DFT results

ordered In₀.₂Ga₀.₈P₀.₂As₀.₈ [R3m] was studied in HSE06, where its ΔHf equals -0.4 eV/atom. HfCo2Si2 [I4/mmm] was studied in PBEsol, where its ΔHf equals -0.8 eV/atom.